Calculated properties

crystal; symmetry; functional; result
rubidium sodium mercury phosphide Rb2Na2HgP2; R-3m; PET-MAD-S 1.6+D3(BJ) (machine-learned potential); "shear modulus (Hill average) 5.41 GPa; Young's modulus (Hill average) 14.84 GPa; elastic constant C11 32.20 GPa; elastic constant C12 10.12 GPa; elastic constant C13 12.60 GPa; elastic constant C33 42.12 GPa"
CrMoNi8 intermetallic; P4/m; SevenNet-l3i5 (machine-learned potential); "shear modulus (Hill average) 72.65 GPa; Young's modulus (Hill average) 196.5 GPa; highest zone-centre vibration of the computed cell 275.6 cm⁻¹; energy of mixing from MoNi4 and CrNi4 in the I4/m structure -8.154 meV/atom; Poisson's ratio (Hill average) 0.352; longitudinal speed of sound in a polycrystal 5.914 km/s"
GaAl3As3Sb; Pmm2; PET-MAD-S 1.6 (machine-learned potential); "shear modulus (Hill average) 36.18 GPa; Young's modulus (Hill average) 91.01 GPa; Poisson's ratio (Hill average) 0.258; Vickers hardness (empirical estimate) 5.464 GPa; longitudinal speed of sound in a polycrystal 5.127 km/s; transverse speed of sound in a polycrystal 2.929 km/s"
SrCaLa2Pt intermetallic; P4/mmm; MACE-MPA-0 (machine-learned potential); "shear modulus (Hill average) 12.96 GPa; Young's modulus (Hill average) 34.30 GPa; elastic constant C11 64.32 GPa; elastic constant C12 32.65 GPa; elastic constant C13 19.40 GPa; elastic constant C33 37.28 GPa"
Y3ScAg6; Amm2; PET-MAD-S 1.6 (machine-learned potential); "shear modulus (Hill average) 28.48 GPa; Young's modulus (Hill average) 75.28 GPa; highest zone-centre vibration of the computed cell 181.7 cm⁻¹; energy of mixing from Sc2Ag3 and Y2Ag3 in the I4/mmm structure 9.793 meV/atom; Poisson's ratio (Hill average) 0.322; longitudinal speed of sound in a polycrystal 3.834 km/s"
Pt7Ni; Fm-3m; PET-OMat-S (machine-learned potential); "shear modulus (Hill average) 54.34 GPa; Young's modulus (Hill average) 150.7 GPa; elastic constant C11 268.4 GPa; elastic constant C12 198.3 GPa; elastic constant C44 72.89 GPa; Poisson's ratio (Hill average) 0.387"
In4AlPN4; Imm2; DFT-PBEsol; "shear modulus (Hill average) 51.43 GPa; Young's modulus (Hill average) 135.4 GPa; highest zone-centre vibration of the computed cell 657.1 cm⁻¹; energy of mixing from In4AlP5 and In4AlN5 in the Imm2 structure 92.90 meV/atom; Poisson's ratio (Hill average) 0.316; Vickers hardness (empirical estimate) 7.766 GPa"
YLuAgO2; I4mm; MACE-MPA-0 (machine-learned potential); "shear modulus (Hill average) 32.60 GPa; Young's modulus (Hill average) 83.82 GPa; elastic constant C11 126.3 GPa; elastic constant C12 51.41 GPa; elastic constant C13 39.15 GPa; elastic constant C33 87.44 GPa"